DFT results

| crystal | space group | system | method | E_bind (single Be interstitial) [eV] | ΔV_rel(Be_i) [Å3] | ΔM_tot of the cell on adding one Be atom [μ_B] |
|---|---|---|---|---|---|---|
| PtY2Ge | P2_1/m, no. 11 | point defect Be(i) | DFT (r2SCAN) | -1.22 | 7.0 | 0.00 |
| B2 ZnRh | - | point defect Be(i) | DFT (r2SCAN) | -1.21 | 11.7 | 0.00 |